Computed values

Ge(111), with one H on each top Ge atom, after replacing 7.2 H per nm² by I, 1.25 nm² cell; r2SCAN+rVV10 (remark: from a provisional projection); initial-state average ICOHP of the back bonds to Ge left unbroken, for surface Ge that gains 1 added I neighbours -5.29 eV; average back-bond ICOHP to Ge after surface modification (unbroken bonds, surface Ge with 1 added I) -5.23 eV